Simulation summary

[PBE] orthorhombic Sn2Cu3Au3 in Pmm2 (remark: doubtful: it includes the strain energy of another functional's geometry): E_form = 0.00 eV/atom
[PBE] tetragonal ordered Hf0.5Zr0.5O2 in P-42_1m: E_form = -3.48 eV/atom
[LDA] orthorhombic NbTi4N5 in Immm (remark: doubtful: it includes the strain energy of another functional's geometry): E_form = -2.00 eV/atom
[revTPSS] trigonal ordered Si1.5Ge0.5C in P3m1 (remark: doubtful: it includes the strain energy of another functional's geometry): E_form = 0.11 eV/atom
[LDA] vaterite CaCO3 (Ama2 model) (remark: doubtful: it includes the strain energy of another functional's geometry): E_form = -2.47 eV/atom; vs measured: CaCO3 (calcite, R-3c): formation enthalpy = -1206.9 kJ/mol
[PBEsol] rhombohedral W2ZnMgO6 in R3: E_form = -1.90 eV/atom
[r2SCAN] hexagonal GeO2 in P6_422: E_form = -1.68 eV/atom; vs measured: GeO2 (amorphous): formation enthalpy = -128.4 kcal/mol (298 K)
[PBE] orthorhombic Sc4YN5 in Immm: E_form = -1.84 eV/atom